Relaxed structures from a DFT study of Si on P's site at the P core of the Lomer edge dislocation in GaP (F-43m)

They can include metastable forms and reference structures, such as a clean host or a free molecule. Learned potentials proposed many of the starting structures, and made any amorphous part.

The defect in the dipole's cell (Ga280P279Si, charge -1), relaxed in r2SCAN:
560
Lattice="19.1433 -19.3605 -1.9294 19.1434 19.3605 1.9258 0 0 15.4207" pbc="T T T"
Ga 19.167 -17.301 -0.002
P 17.366 -15.863 -0.002
P 21.184 -15.918 -0.002
Ga 19.658 -11.77 -0.002
Ga 23.494 -11.805 -0.002
Ga 15.909 -11.67 -0.002
Ga 12.146 -11.507 -0.001
P 25.492 -10.459 -0.003
P 21.595 -10.387 -0.002
P 10.207 -10.253 -0.001
P 14.077 -10.259 -0.002
P 17.821 -10.335 -0.002
Ga 8.293 -6.412 -0.001
Ga 12.119 -6.413 -0.001
Ga 15.872 -6.308 -0.002
Ga 19.594 -6.22 -0.002
Ga 23.455 -6.207 -0.003
Ga 27.389 -6.13 -0.009
Ga 31.319 -6.124 -0.005
P 10.206 -5.159 -0.001
P 6.458 -5.022 -0.001
P 13.955 -5.023 -0.001
P 17.657 -4.839 -0.002
P 21.47 -4.827 -0.002
P 25.357 -4.773 -0.001
P 33.357 -4.796 -0.006
P 29.338 -4.671 0.005
Ga 8.995 -1.188 -0.001
Ga 11.416 -1.188 -0.001
Ga 5.322 -0.789 0
Ga 15.089 -0.789 -0.002
Ga 1.464 -0.712 0.001
Ga 18.947 -0.713 -0.002
Ga 22.835 -0.668 -0.001
Ga 35.857 -0.671 0.007
Ga 26.792 -0.58 0.007
Ga 31.914 -0.583 0.008
P 18.785 -18.646 1.925
Ga 21.396 -14.552 1.925
Ga 17.585 -14.506 1.925
P 23.406 -13.202 1.925
P 19.544 -13.136 1.926
P 15.836 -12.993 1.926
Ga 10.206 -8.962 1.926
Ga 14.068 -8.967 1.926
Ga 17.825 -8.996 1.926
Ga 21.602 -8.996 1.925
Ga 25.49 -9.025 1.925
P 8.271 -7.702 1.926
P 12.141 -7.703 1.926
P 15.947 -7.624 1.926
P 19.691 -7.59 1.925
P 23.533 -7.613 1.925
P 27.417 -7.567 1.925
Ga 10.207 -3.879 1.926
Ga 6.576 -3.713 1.927
Ga 13.836 -3.714 1.926
Ga 17.463 -3.481 1.925
Ga 21.283 -3.45 1.925
Ga 25.221 -3.366 1.925
Ga 33.441 -3.378 1.923
Ga 29.397 -3.195 1.924
P 8.451 -2.427 1.926
P 11.962 -2.427 1.927
P 4.919 -2.127 1.927
P 15.494 -2.127 1.926
P 19.281 -2.064 1.926
P 23.137 -2.033 1.925
P 35.556 -2.044 1.924
P 27.138 -1.94 1.925
Si 31.534 -1.935 1.924
Ga 7.858 1.833 1.927
Ga 12.555 1.832 1.926
Ga 3.884 2.014 1.927
Ga 16.529 2.013 1.926
Ga 20.39 2.059 1.926
Ga 24.177 2.118 1.925
Ga 34.528 2.114 1.924
Ga 27.706 2.576 1.925
Ga 31 2.563 1.925
P 10.207 2.984 1.927
P 5.989 3.331 1.927
P 14.425 3.329 1.927
P 18.374 3.44 1.926
P 22.194 3.493 1.926
P 25.76 3.772 1.925
P 32.943 3.769 1.924
P 29.356 4.122 1.925
Ga 8.27 7.415 1.927
Ga 12.146 7.415 1.926
Ga 16.064 7.554 1.926
Ga 19.902 7.587 1.926
Ga 23.649 7.691 1.925
Ga 27.411 7.855 1.925
P 10.207 8.879 1.927
P 14.066 8.9 1.927
P 17.966 8.968 1.926
P 21.737 9.024 1.925
P 25.479 9.102 1.925
Ga 16.105 13.14 1.918
Ga 19.96 13.14 1.926
Ga 23.683 13.053 1.925
P 18.085 14.53 1.927
P 21.898 14.521 1.926
P 29.338 -4.67 3.844
Ga 35.857 -0.671 3.842
Ga 26.792 -0.58 3.843
Ga 31.915 -0.585 3.839
Ga 19.165 -17.302 3.851
P 17.368 -15.86 3.856
P 21.183 -15.919 3.853
Ga 19.658 -11.77 3.853
Ga 23.494 -11.805 3.853
Ga 15.908 -11.67 3.853
Ga 12.146 -11.505 3.853
P 25.492 -10.459 3.853
P 21.595 -10.387 3.853
P 10.207 -10.252 3.854
P 14.077 -10.258 3.854
P 17.821 -10.335 3.853
Ga 8.293 -6.412 3.854
Ga 12.119 -6.412 3.853
Ga 15.872 -6.308 3.853
Ga 19.594 -6.22 3.853
Ga 23.456 -6.207 3.853
Ga 27.389 -6.129 3.859
Ga 31.32 -6.123 3.855
P 10.206 -5.159 3.854
P 6.457 -5.022 3.854
P 13.955 -5.022 3.854
P 17.657 -4.839 3.853
P 21.47 -4.827 3.852
P 25.358 -4.773 3.851
P 33.356 -4.795 3.854
Ga 8.995 -1.188 3.854
Ga 11.416 -1.188 3.854
Ga 5.322 -0.789 3.855
Ga 15.089 -0.789 3.854
Ga 1.464 -0.712 3.854
Ga 18.946 -0.713 3.853
Ga 22.835 -0.668 3.852
P 7.425 0.516 3.854
P 12.988 0.516 3.854
P 3.518 0.667 3.855
P 16.894 0.666 3.853
P 20.77 0.714 3.853
P 24.659 0.787 3.853
P 34.047 0.8 3.862
P 28.236 1.3 3.855
P 30.475 1.308 3.871
Ga 10.208 4.451 3.854
Ga 6.152 4.715 3.854
Ga 14.263 4.714 3.854
Ga 18.162 4.807 3.853
Ga 21.976 4.852 3.853
Ga 25.66 5.093 3.852
Ga 33.042 5.09 3.851
Ga 29.351 5.367 3.852
P 8.248 5.968 3.854
P 12.167 5.968 3.854
P 16.152 6.157 3.854
P 20.016 6.219 3.853
P 23.722 6.366 3.853
P 27.418 6.574 3.852
P 31.284 6.574 3.853
Ga 10.21 10.328 3.854
Ga 14.071 10.336 3.854
Ga 17.957 10.359 3.854
Ga 21.731 10.365 3.853
Ga 25.487 10.395 3.852
P 16.028 11.741 3.854
P 23.608 11.737 3.853
P 12.14 11.793 3.854
P 19.865 11.769 3.853
Ga 18.269 15.915 3.853
Ga 22.092 15.88 3.853
P 20.277 17.296 3.853
P 18.781 -18.647 5.78
Ga 21.395 -14.553 5.78
Ga 17.585 -14.504 5.782
P 23.405 -13.202 5.78
P 19.545 -13.136 5.782
P 15.837 -12.991 5.783
Ga 10.206 -8.961 5.781
Ga 14.068 -8.965 5.781
Ga 17.825 -8.995 5.781
Ga 21.601 -8.997 5.78
Ga 25.487 -9.029 5.782
P 8.271 -7.702 5.782
P 12.141 -7.702 5.781
P 15.948 -7.623 5.781
P 19.691 -7.589 5.781
P 23.533 -7.613 5.78
P 27.415 -7.573 5.783
Ga 10.206 -3.879 5.782
Ga 6.574 -3.713 5.782
Ga 13.837 -3.714 5.782
Ga 17.466 -3.481 5.781
Ga 21.29 -3.451 5.78
Ga 25.234 -3.372 5.776
Ga 33.462 -3.379 5.77
Ga 29.372 -3.236 5.771
P 8.449 -2.427 5.781
P 11.962 -2.427 5.782
P 4.914 -2.128 5.782
P 15.496 -2.127 5.781
P 19.286 -2.064 5.78
P 23.148 -2.033 5.78
P 35.548 -2.034 5.775
P 27.16 -1.93 5.777
P 31.548 -1.92 5.796
Ga 7.857 1.832 5.782
Ga 12.555 1.832 5.782
Ga 3.883 2.013 5.782
Ga 16.529 2.013 5.781
Ga 20.39 2.059 5.78
Ga 24.177 2.118 5.779
Ga 34.534 2.123 5.774
Ga 27.701 2.577 5.778
Ga 30.997 2.589 5.781
P 10.207 2.984 5.782
P 5.989 3.33 5.782
P 14.425 3.329 5.782
P 18.374 3.44 5.781
P 22.194 3.492 5.781
P 25.757 3.773 5.781
P 32.946 3.776 5.783
P 29.344 4.133 5.787
Ga 8.27 7.415 5.782
Ga 12.146 7.415 5.782
Ga 16.064 7.554 5.782
Ga 19.902 7.587 5.781
Ga 23.649 7.691 5.78
Ga 27.411 7.856 5.779
P 10.207 8.879 5.782
P 14.066 8.9 5.781
P 17.966 8.968 5.782
P 21.737 9.024 5.78
P 25.479 9.102 5.78
Ga 16.103 13.141 5.79
Ga 19.959 13.14 5.781
Ga 23.683 13.053 5.78
P 18.085 14.53 5.779
P 21.897 14.521 5.78
Ga 19.163 -17.303 7.708
P 17.363 -15.865 7.708
P 21.18 -15.92 7.708
Ga 19.659 -11.769 7.708
Ga 23.493 -11.807 7.708
Ga 15.909 -11.667 7.709
Ga 12.146 -11.501 7.709
P 25.491 -10.462 7.709
P 21.595 -10.386 7.708
P 14.078 -10.256 7.709
P 17.822 -10.334 7.709
P 10.206 -10.25 7.709
Ga 8.292 -6.412 7.709
Ga 12.118 -6.412 7.709
Ga 15.872 -6.308 7.709
Ga 19.596 -6.22 7.708
Ga 23.456 -6.208 7.707
Ga 27.385 -6.131 7.707
Ga 31.323 -6.133 7.707
P 10.206 -5.159 7.709
P 6.456 -5.022 7.71
P 13.955 -5.022 7.709
P 17.659 -4.839 7.708
P 21.472 -4.827 7.708
P 25.36 -4.771 7.706
P 33.344 -4.776 7.706
P 29.352 -4.664 7.707
Ga 8.994 -1.188 7.709
Ga 11.416 -1.188 7.709
Ga 5.319 -0.79 7.71
Ga 15.09 -0.79 7.709
Ga 1.46 -0.714 7.709
Ga 18.948 -0.714 7.708
Ga 22.837 -0.67 7.707
Ga 35.859 -0.673 7.702
Ga 26.792 -0.579 7.703
Ga 31.913 -0.585 7.712
P 7.423 0.515 7.709
P 12.988 0.515 7.709
P 3.515 0.666 7.71
P 16.896 0.666 7.708
P 20.773 0.713 7.708
P 24.661 0.786 7.707
P 34.041 0.79 7.705
P 28.233 1.298 7.707
P 30.474 1.298 7.707
Ga 10.207 4.45 7.709
Ga 6.151 4.714 7.71
Ga 14.263 4.713 7.709
Ga 18.162 4.807 7.709
Ga 21.976 4.852 7.708
Ga 25.659 5.094 7.708
Ga 33.042 5.096 7.708
Ga 29.347 5.376 7.711
P 8.247 5.967 7.709
P 12.167 5.966 7.709
P 16.152 6.156 7.709
P 20.016 6.219 7.709
P 23.721 6.367 7.708
P 27.414 6.579 7.71
P 31.283 6.577 7.709
Ga 10.209 10.323 7.711
Ga 14.072 10.331 7.711
Ga 17.96 10.355 7.712
Ga 21.732 10.365 7.708
Ga 25.487 10.396 7.707
P 16.032 11.733 7.715
P 23.608 11.738 7.707
P 12.14 11.789 7.709
P 19.865 11.768 7.709
Ga 18.261 15.908 7.705
Ga 22.086 15.879 7.708
P 20.267 17.296 7.707
P 18.781 -18.647 9.637
Ga 21.395 -14.554 9.636
Ga 17.585 -14.504 9.634
P 23.405 -13.204 9.635
P 19.544 -13.136 9.634
P 15.837 -12.991 9.635
Ga 10.206 -8.961 9.637
Ga 14.068 -8.965 9.637
Ga 17.825 -8.995 9.637
Ga 21.602 -8.997 9.636
Ga 25.487 -9.028 9.635
P 8.271 -7.702 9.637
P 12.141 -7.702 9.637
P 15.948 -7.623 9.637
P 19.692 -7.589 9.636
P 23.534 -7.613 9.635
P 27.418 -7.569 9.635
Ga 10.205 -3.879 9.637
Ga 6.573 -3.713 9.637
Ga 13.837 -3.714 9.637
Ga 17.467 -3.482 9.636
Ga 21.29 -3.451 9.636
Ga 25.232 -3.374 9.635
Ga 33.471 -3.38 9.635
Ga 29.358 -3.234 9.635
P 8.449 -2.427 9.637
P 11.962 -2.427 9.637
P 4.913 -2.128 9.638
P 15.496 -2.128 9.636
P 19.287 -2.064 9.636
P 23.149 -2.033 9.636
P 35.549 -2.033 9.634
P 27.158 -1.928 9.635
P 31.546 -1.93 9.635
Ga 7.856 1.831 9.637
Ga 12.555 1.832 9.636
Ga 3.881 2.012 9.638
Ga 16.53 2.012 9.636
Ga 20.392 2.058 9.636
Ga 24.179 2.117 9.636
Ga 34.524 2.116 9.634
Ga 27.703 2.576 9.635
Ga 31 2.576 9.635
P 10.207 2.982 9.637
P 5.987 3.329 9.637
P 14.425 3.328 9.636
P 18.375 3.439 9.636
P 22.196 3.491 9.636
P 25.759 3.772 9.635
P 32.944 3.774 9.635
P 29.35 4.125 9.635
Ga 8.269 7.412 9.638
Ga 12.146 7.412 9.638
Ga 16.065 7.552 9.637
Ga 19.903 7.585 9.637
Ga 23.648 7.692 9.636
Ga 27.408 7.862 9.635
P 10.207 8.876 9.637
P 14.066 8.897 9.637
P 17.967 8.965 9.639
P 21.736 9.024 9.636
P 25.476 9.106 9.636
Ga 16.103 13.147 9.636
Ga 19.959 13.139 9.636
Ga 23.682 13.053 9.636
P 18.083 14.532 9.635
P 21.895 14.521 9.636
Ga 19.166 -17.302 11.566
P 17.369 -15.859 11.56
P 21.183 -15.919 11.563
Ga 19.658 -11.77 11.563
Ga 23.493 -11.807 11.562
Ga 15.908 -11.67 11.565
Ga 12.146 -11.505 11.564
P 25.491 -10.462 11.562
P 21.594 -10.387 11.563
P 10.207 -10.252 11.564
P 14.078 -10.259 11.564
P 17.821 -10.335 11.564
Ga 8.293 -6.412 11.565
Ga 12.119 -6.412 11.565
Ga 15.872 -6.308 11.564
Ga 19.596 -6.22 11.564
Ga 23.456 -6.208 11.564
Ga 27.385 -6.132 11.563
Ga 31.323 -6.133 11.563
P 10.206 -5.158 11.565
P 6.456 -5.022 11.565
P 13.955 -5.022 11.564
P 17.659 -4.839 11.564
P 21.472 -4.827 11.564
P 25.36 -4.771 11.564
P 33.344 -4.776 11.564
P 29.352 -4.664 11.564
Ga 8.994 -1.188 11.564
Ga 11.416 -1.188 11.565
Ga 5.319 -0.79 11.565
Ga 15.09 -0.79 11.564
Ga 1.46 -0.714 11.567
Ga 18.948 -0.714 11.564
Ga 22.837 -0.67 11.564
Ga 35.859 -0.673 11.567
Ga 26.792 -0.579 11.568
Ga 31.913 -0.584 11.558
P 7.422 0.515 11.565
P 12.988 0.515 11.564
P 3.515 0.666 11.566
P 16.896 0.666 11.564
P 20.773 0.713 11.564
P 24.661 0.786 11.564
P 34.041 0.79 11.564
P 28.233 1.297 11.562
P 30.474 1.299 11.563
Ga 10.207 4.449 11.564
Ga 6.15 4.713 11.565
Ga 14.263 4.711 11.564
Ga 18.163 4.806 11.564
Ga 21.977 4.851 11.563
Ga 25.659 5.094 11.562
Ga 33.042 5.096 11.562
Ga 29.347 5.376 11.558
P 8.247 5.965 11.565
P 12.167 5.964 11.564
P 16.152 6.154 11.564
P 20.017 6.217 11.564
P 23.721 6.367 11.562
P 27.414 6.58 11.56
P 31.283 6.577 11.561
Ga 10.209 10.322 11.565
Ga 14.073 10.33 11.564
Ga 17.958 10.359 11.564
Ga 21.731 10.365 11.563
Ga 25.486 10.396 11.564
P 16.026 11.742 11.564
P 23.607 11.738 11.564
P 12.141 11.789 11.564
P 19.864 11.769 11.564
Ga 18.263 15.907 11.564
Ga 22.086 15.879 11.564
P 20.266 17.296 11.564
P 18.785 -18.646 13.492
Ga 21.396 -14.553 13.491
Ga 17.585 -14.506 13.492
P 23.406 -13.202 13.491
P 19.544 -13.136 13.491
P 15.836 -12.993 13.492
Ga 10.206 -8.962 13.492
Ga 14.068 -8.967 13.492
Ga 17.825 -8.996 13.491
Ga 21.601 -8.997 13.49
Ga 25.487 -9.029 13.488
P 8.271 -7.703 13.492
P 12.141 -7.703 13.492
P 15.947 -7.624 13.492
P 19.691 -7.59 13.491
P 23.532 -7.614 13.49
P 27.415 -7.574 13.488
Ga 10.206 -3.879 13.492
Ga 6.574 -3.713 13.492
Ga 13.837 -3.714 13.492
Ga 17.466 -3.481 13.491
Ga 21.29 -3.451 13.492
Ga 25.234 -3.372 13.494
Ga 33.463 -3.379 13.5
Ga 29.371 -3.236 13.5
P 8.449 -2.427 13.492
P 11.962 -2.427 13.492
P 4.914 -2.128 13.493
P 15.496 -2.127 13.492
P 19.286 -2.064 13.492
P 23.148 -2.033 13.492
P 35.548 -2.034 13.494
P 27.16 -1.93 13.494
P 31.548 -1.92 13.474
Ga 7.857 1.832 13.492
Ga 12.555 1.832 13.492
Ga 3.883 2.013 13.493
Ga 16.53 2.012 13.491
Ga 20.39 2.059 13.491
Ga 24.177 2.118 13.493
Ga 34.535 2.123 13.495
Ga 27.702 2.577 13.491
Ga 30.997 2.59 13.489
P 10.207 2.983 13.492
P 5.988 3.33 13.492
P 14.425 3.328 13.492
P 18.375 3.439 13.492
P 22.194 3.492 13.491
P 25.757 3.774 13.489
P 32.947 3.776 13.486
P 29.344 4.133 13.483
Ga 8.269 7.412 13.492
Ga 12.146 7.412 13.491
Ga 16.065 7.551 13.491
Ga 19.903 7.585 13.49
Ga 23.649 7.691 13.491
Ga 27.411 7.856 13.491
P 10.207 8.876 13.492
P 14.066 8.897 13.491
P 17.967 8.965 13.489
P 21.737 9.024 13.491
P 25.479 9.102 13.491
Ga 16.103 13.147 13.492
Ga 19.959 13.139 13.492
Ga 23.682 13.054 13.491
P 18.084 14.532 13.492
P 21.895 14.521 13.492
P 7.425 0.516 15.42
P 12.988 0.515 15.419
P 3.518 0.667 15.421
P 16.894 0.666 15.419
P 20.771 0.714 15.419
P 24.659 0.787 15.419
P 34.047 0.8 15.406
P 28.236 1.3 15.415
P 30.475 1.309 15.399
Ga 10.207 4.45 15.42
Ga 6.151 4.714 15.42
Ga 14.263 4.713 15.419
Ga 18.162 4.807 15.419
Ga 21.976 4.852 15.419
Ga 25.66 5.093 15.418
Ga 33.042 5.09 15.419
Ga 29.351 5.367 15.418
P 8.248 5.967 15.42
P 12.167 5.966 15.42
P 16.152 6.156 15.42
P 20.016 6.219 15.419
P 23.722 6.366 15.418
P 27.418 6.574 15.418
P 31.284 6.574 15.417
Ga 10.209 10.323 15.418
Ga 14.072 10.331 15.418
Ga 17.96 10.355 15.416
Ga 21.732 10.364 15.418
Ga 25.488 10.395 15.418
P 16.032 11.733 15.413
P 23.609 11.737 15.418
P 12.14 11.789 15.42
P 19.866 11.768 15.419
Ga 18.262 15.908 15.423
Ga 22.086 15.879 15.42
P 20.267 17.296 15.42
